DFT results

formula, space group, theory, result
Ca47NiSn16O16, Fmm2, r²SCAN, mass density 3.81 g/cc; energy relative to the most stable decomposition products 28 meV atom⁻¹; atomization energy per atom 4.27 eV per atom; N(EF) 0.10 per eV per atom
alpha-AgGaO2, R-3m, r2SCAN+rVV10, mass density 7.35 g/cc; energy relative to the most stable decomposition products -67 meV atom⁻¹; atomization energy per atom 4.44 eV per atom